First-principles data

Pt5Ge2 (space group C2/c) by DFT-r2SCAN -> E_f -0.37 eV/atom
Rb7AsS2 (space group Cmcm) by HSE06+D3 -> V/N 35.4 Å³/atom
ordered W0.5Mo0.5O3 (space group P-6) by r2SCAN+rVV10 -> B_0 47 GPa
CuZr5Ge3 (space group P63/mcm) by DFT-r2SCAN -> V/N 18.7 Å³/atom